Computed values

Calculations on HgSe$_3$SnZn (space group P3m1) with PET-OMat-S (machine-learned potential) yield a lowest Γ-point phonon frequency excluding acoustic modes (imaginary reported as negative) of -32.67 1/cm.

Calculations on hexagonal hafnium diboride (+1% axial strain in the [0001] direction) with r²SCAN yield a lowest Γ-point phonon frequency excluding acoustic modes (imaginary reported as negative) of 440.4 1/cm.

Calculations on AsPbPd$_5$ (space group P4/mmm) with PET-MAD-S 1.6 (machine-learned potential) yield a lowest Γ-point phonon frequency excluding acoustic modes (imaginary reported as negative) of 76.65 1/cm.

With GGA-PBEsol, we obtain for CdCu$_2$Sc$_3$ (space group P4/mmm) a lowest Γ-point phonon frequency excluding acoustic modes (imaginary reported as negative) of 86.59 1/cm.

Calculations on Cu$_3$La$_2$O$_6$Y (space group C2/m) with MACE-MPA-0 (machine-learned potential) yield a lowest Γ-point phonon frequency excluding acoustic modes (imaginary reported as negative) of 52.23 1/cm.

Calculations on CrNi$_4$ (space group I4/m) with MEAM (force field) yield a lowest Γ-point phonon frequency excluding acoustic modes (imaginary reported as negative) of 199.3 1/cm.

With PET-OMat-S (machine-learned potential), we obtain for CsB3S5 (space group P1) a lowest Γ-point phonon frequency excluding acoustic modes (imaginary reported as negative) of 48.81 1/cm.

With SevenNet-l3i5 (machine-learned potential), we obtain for Sc6SnGeSe4 (space group C2/m) a lowest Γ-point phonon frequency excluding acoustic modes (imaginary reported as negative) of 62.42 1/cm.

With r2SCAN+D3(BJ), we obtain for C10H10Fe (space group P21/c) (at 2 GPa) a lowest Γ-point phonon frequency excluding acoustic modes (imaginary reported as negative) of 58.79 1/cm.

Calculations on C$_7$Mo$_3$Si$_4$ (space group R3m) with SevenNet-l3i5 (machine-learned potential) yield a lowest Γ-point phonon frequency excluding acoustic modes (imaginary reported as negative) of 10.92 1/cm.

With r2SCAN+D3(BJ), we obtain for C$_2$H$_2$N$_6$O$_4$ (space group P2$_1$/c) (pressurized to 1.5 GPa) a lowest Γ-point phonon frequency excluding acoustic modes (imaginary reported as negative) of 46.54 1/cm.

Calculations on Ga$_2$MgPd$_5$ (space group I4/mmm) with PET-MAD-S 1.6 (machine-learned potential) yield a lowest Γ-point phonon frequency excluding acoustic modes (imaginary reported as negative) of 95.31 1/cm.

Calculations on AgCuBrI (space group P3m1) with r²SCAN yield a lowest Γ-point phonon frequency excluding acoustic modes (imaginary reported as negative) of 25.28 1/cm.

With vdW-DF, we obtain for HfO$_3$Zn (space group R3c) a lowest Γ-point phonon frequency excluding acoustic modes (imaginary reported as negative) of 40.56 1/cm.

Calculations on C$_{28}$H$_{18}$N$_2$O$_2$ (space group P2$_1$/c) (pressurized to 1.5 GPa) with r2SCAN+D3(BJ) yield a lowest Γ-point phonon frequency excluding acoustic modes (imaginary reported as negative) of 25.79 1/cm.

Calculations on As$_3$In$_5$S$_3$ (space group Pmm2) with PET-MAD-S 1.6 (machine-learned potential) yield a lowest Γ-point phonon frequency excluding acoustic modes (imaginary reported as negative) of 30.39 1/cm.

With GGA-PBEsol, we obtain for Sc3Zr2N4 (space group R-3m) a lowest Γ-point phonon frequency excluding acoustic modes (imaginary reported as negative) of 84.46 1/cm.

Calculations on La$_2$S$_9$ScY$_3$ (space group P3m1) with SevenNet-0+D3(BJ) (machine-learned potential) yield a lowest Γ-point phonon frequency excluding acoustic modes (imaginary reported as negative) of 45.29 1/cm.

Calculations on ordered Zn$_{0.8}$Hg$_{0.2}$O (space group I4/m) with SevenNet-0 (machine-learned potential) yield a lowest Γ-point phonon frequency excluding acoustic modes (imaginary reported as negative) of -88.60 1/cm.

Calculations on Bi$_2$CeNi$_2$Y (space group P$\bar{4}$m2) with PET-OMat-S (machine-learned potential) yield a lowest Γ-point phonon frequency excluding acoustic modes (imaginary reported as negative) of 67.25 1/cm.

With GGA-PBEsol, we obtain for TiSi (titanium monosilicide) (space group Cmmm) a lowest Γ-point phonon frequency excluding acoustic modes (imaginary reported as negative) of 150.6 1/cm.

Calculations on Sn7S2SeTe4 (space group R3m) with SevenNet-l3i5 (machine-learned potential) yield a lowest Γ-point phonon frequency excluding acoustic modes (imaginary reported as negative) of 18.92 1/cm.

With PET-OMAD-S (machine-learned potential), we obtain for BeHgS$_4$Zn$_2$ (space group R3m) a lowest Γ-point phonon frequency excluding acoustic modes (imaginary reported as negative) of 26.95 1/cm.

Calculations on Pd2Ni2SnGe (space group C2/m) with GGA-PBEsol yield a lowest Γ-point phonon frequency excluding acoustic modes (imaginary reported as negative) of 55.97 1/cm.

Calculations on CuScTi (space group Cmmm) with GGA-PBEsol yield a lowest Γ-point phonon frequency excluding acoustic modes (imaginary reported as negative) of 72.71 1/cm.

With PET-OMat-S (machine-learned potential), we obtain for CuMo$_3$ (space group Pm$\bar{3}$n) a lowest Γ-point phonon frequency excluding acoustic modes (imaginary reported as negative) of -27.98 1/cm.

With MACE-MPA-0 (machine-learned potential), we obtain for Mn2RhAuSb2 (space group P-4m2) a lowest Γ-point phonon frequency excluding acoustic modes (imaginary reported as negative) of 68.37 1/cm.

Calculations on Ca2GeP2 (space group Cmc21) with PET-OMat-S (machine-learned potential) yield a lowest Γ-point phonon frequency excluding acoustic modes (imaginary reported as negative) of 64.19 1/cm.

With GGA-PBEsol, we obtain for Sr3TiSiO7 (space group I4mm) a lowest Γ-point phonon frequency excluding acoustic modes (imaginary reported as negative) of 62.64 1/cm, an average electronic part of the relative permittivity of 4.702, a static refractive index n(0) averaged over directions of 2.168 and a birefringence (n$_e$ − n$_o$) of -0.080.

With r²SCAN, we obtain for CeSi$_2$ (cerium disilicide) (space group I4$_1$/amd) a lowest Γ-point phonon frequency excluding acoustic modes (imaginary reported as negative) of 109.4 1/cm.

With EAM (force field), we obtain for Co2Pd3Ni2 (space group R3m) a lowest Γ-point phonon frequency excluding acoustic modes (imaginary reported as negative) of 47.77 1/cm.

Calculations on Ga$_4$SbSe$_3$ (space group I4/mmm) with GGA-PBEsol yield a lowest Γ-point phonon frequency excluding acoustic modes (imaginary reported as negative) of 19.40 1/cm.